Simulation summary

the gas-phase dissociative ionization e⁻ + Co(acac)3 → Co(acac)2 + acac⁺ (rearranged) + 2 e⁻ (acac: acetylacetonato) was studied in ωB97M-V//ωB97X-D3(BJ) (remark: not checked against measurements), where its 0 K thermochemical threshold energy equals 10.09 eV. the gas-phase dissociative ionization e⁻ + BBr3(NCMe) → BBr2(NCMe)⁺ + Br + 2 e⁻ (NCMe: acetonitrile) was studied in CCSD(T)//ωB97X-D3(BJ) (remark: not checked against measurements), where its 0 K thermochemical threshold energy equals 9.32 eV. Within CCSD(T)//ωB97X-D3(BJ), the gas-phase dissociative electron attachment e⁻ + MoO2EtCl → Mo(O)EtCl⁻ (rearranged) + O (remark: not checked against measurements; some of this molecule's thresholds have a large triples correction) is found to have a 0 K thermochemical threshold energy of 4.10 eV. the gas-phase dissociative ionization e⁻ + Ir(Me-amd)(CO) → Ir(CO) + Me-amd⁺ (rearranged) + 2 e⁻ (Me-amd: N,N'-dimethylacetamidinato) was studied in r2SCAN-D4//ωB97X-D3(BJ) (remark: not checked against measurements), where its 0 K thermochemical threshold energy equals 11.75 eV. the gas-phase dipolar dissociation e⁻ + SiH₂(AsH₃) → SiH₂⁻ + AsH₃⁺ + e⁻ was studied in ωB97M-V//ωB97X-D3(BJ) (remark: not checked against measurements), where its 0 K thermochemical threshold energy equals 9.45 eV. Within CCSD(T)//ωB97X-D3(BJ), the gas-phase ion-pair formation e⁻ + SiH2(thf) → SiH(thf)⁺ + H⁻ + e⁻ (thf: tetrahydrofuran) (remark: not checked against measurements) is found to have a 0 K thermochemical threshold energy of 8.20 eV. Within CCSD(T)//ωB97X-D3(BJ), the gas-phase dissociative ionization e⁻ + InMe2(NCO) → InMe(NCO) + CH3⁺ + 2 e⁻ (remark: not checked against measurements) is found to have a 0 K thermochemical threshold energy of 12.50 eV. the gas-phase dissociative ionization e⁻ + MoCl3 → MoCl2⁺ + Cl + 2 e⁻ was studied in B2GP-PLYP-D3(BJ)//ωB97X-D3(BJ) (remark: not checked against measurements), where its 0 K thermochemical threshold energy equals 12.55 eV. dissociative electron attachment to gas-phase Zn(OH)₂ forming OH⁻ and Zn(OH) was studied in B2GP-PLYP-D3(BJ)//ωB97X-D3(BJ) (remark: not checked against measurements), where its 0 K thermochemical threshold energy equals 2.45 eV. Within CCSD(T)//ωB97X-D3(BJ), the gas-phase dissociative ionization e⁻ + FeI(CO) → FeI + CO⁺ + 2 e⁻ (remark: not checked against measurements; a ground state's spin is unsure) is found to have a 0 K thermochemical threshold energy of 15.70 eV. dissociative electron ionisation of an isolated In(NH₂)₂ molecule into In(NH₂)⁺, neutral NH₂ and 2 outgoing electrons was studied in ωB97M-V//ωB97X-D3(BJ) (remark: not checked against measurements), where its 0 K thermochemical threshold energy equals 9.11 eV. Within r2SCAN-D4//ωB97X-D3(BJ), dissociative electron attachment to gas-phase W(CO)(NO) forming NO⁻ and W(CO) (remark: not checked against measurements; a ground state's spin is unsure) is found to have a 0 K thermochemical threshold energy of 3.53 eV. Within ωB97M-V//ωB97X-D3(BJ), the gas-phase dissociative ionization e⁻ + OsCl4 → OsCl3⁺ + Cl + 2 e⁻ (remark: not checked against measurements; a ground state's spin is unsure) is found to have a 0 K thermochemical threshold energy of 11.61 eV. Within ωB97M-V//ωB97X-D3(BJ), the gas-phase ion-pair formation e⁻ + Ti(OMe)2 → Ti(OMe)⁺ + OCH3⁻ + e⁻ (remark: not checked against measurements) is found to have a 0 K thermochemical threshold energy of 9.46 eV. Within r2SCAN-D4//ωB97X-D3(BJ), dissociative electron attachment to gas-phase GeFI₃ yielding GeFI₂⁻ + I (remark: not checked against measurements) is found to have a 0 K thermochemical threshold energy of -1.34 eV. Within B2GP-PLYP-D3(BJ)//ωB97X-D3(BJ), the gas-phase ion-pair formation e⁻ + Mo(allyl)(CO) → Mo(allyl)⁻ + CO⁺ + e⁻ (remark: not checked against measurements; a ground state's spin is unsure; spin-contaminated) is found to have a 0 K thermochemical threshold energy of 15.25 eV. Within ωB97M-V//ωB97X-D3(BJ), the gas-phase dissociative ionization e⁻ + SbH2F → SbH2⁺ + F + 2 e⁻ (remark: not checked against measurements) is found to have a 0 K thermochemical threshold energy of 12.93 eV. dissociative electron ionisation of an isolated WH molecule (products: W, H⁺, 2 e⁻) was studied in r2SCAN-D4//ωB97X-D3(BJ) (remark: not checked against measurements; a ground state's spin is unsure), where its 0 K thermochemical threshold energy equals 16.41 eV. Within PBE0-D3(BJ)//ωB97X-D3(BJ), the gas-phase dissociative electron attachment e⁻ + TiO(OH) → TiO + OH⁻ (remark: not checked against measurements) is found to have a 0 K thermochemical threshold energy of 2.87 eV. the gas-phase electron-impact dissociative ionization PtF₂ + e⁻ → F⁺ + PtF + 2e⁻ was studied in PBE0-D3(BJ)//ωB97X-D3(BJ) (remark: not checked against measurements), where its 0 K thermochemical threshold energy equals 21.94 eV. the gas-phase electron-impact dissociative ionization AlH₂Cl + e⁻ → Cl⁺ + AlH₂ + 2e⁻ was studied in ωB97M-V//ωB97X-D3(BJ) (remark: not checked against measurements), where its 0 K thermochemical threshold energy equals 18.20 eV. the gas-phase dissociative ionization e⁻ + CH3CHF → CH3CH + F⁺ + 2 e⁻ (parent molecule: 1-fluoroethyl radical) was studied in ωB97M-V//ωB97X-D3(BJ) (remark: not checked against measurements; a ground state's spin is unsure), where its 0 K thermochemical threshold energy equals 22.67 eV. Within ωB97M-V//ωB97X-D3(BJ), the gas-phase DI channel e⁻ + SiCl₃(NCO) → 2e⁻ + SiCl₂(NCO)⁺ + Cl (remark: not checked against measurements) is found to have a 0 K thermochemical threshold energy of 12.34 eV. the gas-phase dissociative electron attachment e⁻ + TiCl3(NHMe) → TiCl3⁻ + NHMe was studied in CCSD(T)//ωB97X-D3(BJ) (remark: not checked against measurements; a large triples correction), where its 0 K thermochemical threshold energy equals 1.54 eV. Within B2GP-PLYP-D3(BJ)//ωB97X-D3(BJ), the gas-phase dissociative ionization e⁻ + GeH3(OMe) → GeH2(OMe) + H⁺ + 2 e⁻ (remark: not checked against measurements) is found to have a 0 K thermochemical threshold energy of 17.03 eV. the gas-phase ion-pair formation e⁻ + PPhCl2 → PCl2⁻ + Ph⁺ + e⁻ was studied in B2GP-PLYP-D3(BJ)//ωB97X-D3(BJ) (remark: not checked against measurements), where its 0 K thermochemical threshold energy equals 10.09 eV. Within PBE0-D3(BJ)//ωB97X-D3(BJ), the gas-phase dissociative ionization e⁻ + MoO2Cl2 → MoO2Cl + Cl⁺ + 2 e⁻ (remark: not checked against measurements) is found to have a 0 K thermochemical threshold energy of 17.18 eV. the gas-phase DI channel e⁻ + MoCl₅ → 2e⁻ + MoCl₄⁺ + Cl was studied in r2SCAN-D4//ωB97X-D3(BJ) (remark: not checked against measurements), where its 0 K thermochemical threshold energy equals 10.69 eV. the gas-phase dissociative ionization e⁻ + ZnEt2(SMe2) → ZnEt(SMe2) + C2H5⁺ + 2 e⁻ was studied in r2SCAN-D4//ωB97X-D3(BJ) (remark: not checked against measurements), where its 0 K thermochemical threshold energy equals 10.88 eV. the gas-phase ion-pair formation e⁻ + ZrMe2 → ZrMe⁺ + CH3⁻ + e⁻ was studied in r2SCAN-D4//ωB97X-D3(BJ) (remark: not checked against measurements; a ground state's spin is unsure), where its 0 K thermochemical threshold energy equals 9.22 eV. the gas-phase dissociative electron attachment e⁻ + CoCl2(OH) → CoCl(OH)⁻ + Cl was studied in r2SCAN-D4//ωB97X-D3(BJ) (remark: not checked against measurements), where its 0 K thermochemical threshold energy equals 0.76 eV. Within PBE0-D3(BJ)//ωB97X-D3(BJ), the gas-phase dissociative ionization e⁻ + HfCl2(NEtMe) → HfCl2 + NEtMe⁺ (rearranged) + 2 e⁻ (remark: not checked against measurements) is found to have a 0 K thermochemical threshold energy of 9.35 eV.